- Ru3Pt2Ag [Cm], (010) surface, 4.1 Å film: DFT-r2SCAN mean distance to the nearest neighbour 2.545 Å, distance between the film's outermost nuclei 2.895 Å, shortest distance between two atoms 2.320 Å
- NpTe [Pm-3m], (110) surface, 10.4 Å film: DFT-PBEsol mean distance to the nearest neighbour 3.156 Å, distance between the film's outermost nuclei 8.198 Å, shortest distance between two atoms 3.095 Å
- PdNiSn(10-10) surface [P-62m], 6.1 Å thick film: DFT-r2SCAN mean distance to the nearest neighbour 2.579 Å, distance between the film's outermost nuclei 4.330 Å, shortest distance between two atoms 2.532 Å
- Y3Sc2, (001) film, about 8 Å thick ({11-21} on the underlying hexagonal axes), with La for the outermost Sc: DFT-PBEsol mean distance to the nearest neighbour 3.228 Å, height between the outermost atoms 7.668 Å, distance from a replaced site to the nearest atom of the rest of the film 3.190 Å